Computed values

Formula	Functional	Remark	Result
potassium chloride (001) (rock salt structure) with an iridium(111) overlayer	r2SCAN+rVV10	-	separation between the metal and substrate slabs 2.60 Å
I-42d ZnSnSb2(110) on P-31m BaSb2O6(10-11)	r2SCAN+rVV10	-	interface separation energy 0.83 J/m2; d_min (film–substrate) 1.90 Å; interface dipole barrier -0.67 eV
I4/mmm Mn2Au(001) on top of Fm-3m thorium mononitride (100)	r2SCAN+rVV10	-	interface separation energy 2.29 J/m2; d_min (film–substrate) 2.77 Å; V_CPD 2.23 eV
Sb on AlP(001)	r2SCAN with HSE06 band edges	this method failed a lab check: a barrier's change between two contacts on one III–V crystal; this method failed a lab check: a barrier's change between two nitrides or other such compounds on Si or Ge	Schottky barrier height for electrons 0.64 eV; Schottky barrier height for holes 1.61 eV